First-principles data

Q: What does GFN1-xTB (tight binding) give for Ti6CN5 (space group P2/m) (+1.5% uniaxial strain along [010])?
A: The energy relative to the unstrained cell is 2.063 meV/atom and the uniaxial stress, positive in tension is 4.017 GPa.